cubic NbCoCuAl in No. 216 by DFT-LDA => lowest optical phonon at the zone centre (negative if imaginary) 142.5 cm⁻¹
cubic NaCdCl3 in No. 221 by DFT (PBEsol) => lowest optical phonon at the zone centre (negative if imaginary) -93.05 cm⁻¹
TiPTe in Immm, on the lattice of TiPSe by PET-OMat-S (machine-learned potential) => lowest optical phonon at the zone centre (negative if imaginary) 129.3 cm⁻¹
monoclinic CsKLi2ZrSe4 in No. 3, uniaxial strain ∥ [100]: -2% by DFT (r2SCAN) => lowest optical phonon at the zone centre (negative if imaginary) 26.30 cm⁻¹, mean electronic relative permittivity 3.805, long-wavelength refractive index (mean over directions) 1.951
Zn2SSe in R3m by DFT (r2SCAN) => lowest optical phonon at the zone centre (negative if imaginary) 63.36 cm⁻¹, mean lattice thermal conductivity at 300 K 17.67 W/(m K), lattice thermal conductivity across the c axis at 300 K 17.76 W/(m K), lattice thermal conductivity along the c axis at 300 K 17.49 W/(m K), mean lattice thermal conductivity at 300 K with a single isotope of each element 18.56 W/(m K)
CaLaPtCu in P3m1 by DFT (PBEsol) => lowest optical phonon at the zone centre (negative if imaginary) 78.97 cm⁻¹, resistivity from phonons at 300 K (in the basal plane) 51.91 μΩ cm, resistivity from phonons at 300 K (along c) 23.11 μΩ cm, electron-phonon coupling constant λ 0.312, electrons' mean free path at 300 K 5.942 nm
rhombohedral ordered Cd0.75Hg0.25Te in No. 160 by PET-OMat-S (machine-learned potential) => lowest optical phonon at the zone centre (negative if imaginary) 19.67 cm⁻¹
monoclinic ordered Mg0.25Hg0.75S in No. 12 by LC-ωPBE => lowest optical phonon at the zone centre (negative if imaginary) -126.7 cm⁻¹
CaCdCu4O6 in Pmm2 by DFT (PBEsol) => lowest optical phonon at the zone centre (negative if imaginary) 73.01 cm⁻¹
tetragonal CaTi2Pt2 in No. 139 by PET-OMat-S (machine-learned potential) => lowest optical phonon at the zone centre (negative if imaginary) 107.9 cm⁻¹
In2SnS in I-42d, +2.25% uniaxial strain along [110] by DFT (PBEsol) => lowest optical phonon at the zone centre (negative if imaginary) 37.42 cm⁻¹
ZnAgCu in P3m1 by SevenNet-l3i5 (machine-learned potential) => lowest optical phonon at the zone centre (negative if imaginary) 65.56 cm⁻¹
omega-Nb by hybrid DFT (HSE06) => lowest optical phonon at the zone centre (negative if imaginary) -163.9 cm⁻¹
rhombohedral CsCu2BiCl6 in No. 148, uniaxial strain ∥ [0001]: -1% by DFT (PBEsol) => lowest optical phonon at the zone centre (negative if imaginary) 23.19 cm⁻¹, mean electronic relative permittivity 3.662, long-wavelength refractive index (mean over directions) 1.914, birefringence (extraordinary less ordinary index) -0.370
Cs3KAuI2Cl in Pm by DFT (PBEsol) => lowest optical phonon at the zone centre (negative if imaginary) 21.91 cm⁻¹, mean electronic relative permittivity 3.068, long-wavelength refractive index (mean over directions) 1.752
rhombohedral ordered Hg0.2Zn0.8Te in No. 160, 0.5 GPa by DFT (PBEsol) => lowest optical phonon at the zone centre (negative if imaginary) 20.35 cm⁻¹
rhombohedral ZnScS2 in No. 166 by HISS => lowest optical phonon at the zone centre (negative if imaginary) 70.46 cm⁻¹
cubic TiNbVW in No. 216 by PET-OMAD-S (machine-learned potential) => lowest optical phonon at the zone centre (negative if imaginary) 149.5 cm⁻¹
orthorhombic Ba2Au3Ga in No. 25 by MACE-MPA-0 (machine-learned potential) => lowest optical phonon at the zone centre (negative if imaginary) 42.49 cm⁻¹
antiperovskite Ca3AuN, uniaxial strain ∥ [001]: +1.2% by DFT (r2SCAN) => lowest optical phonon at the zone centre (negative if imaginary) 68.40 cm⁻¹
tetragonal Pd7In in No. 139 by GFN1-xTB (tight binding) => lowest optical phonon at the zone centre (negative if imaginary) 74.71 cm⁻¹
orthorhombic Pb3Se2Te in No. 44, with the lattice vectors of Hg3Se2Te by DFT (r2SCAN) => lowest optical phonon at the zone centre (negative if imaginary) 23.88 cm⁻¹
hexagonal SrHgSn in No. 186 by hybrid DFT (HSE06) => lowest optical phonon at the zone centre (negative if imaginary) 47.81 cm⁻¹
rhombohedral InSe, [1-100]–[0001] shear strain: +3% by PBEsol+D3 => lowest optical phonon at the zone centre (negative if imaginary) 39.54 cm⁻¹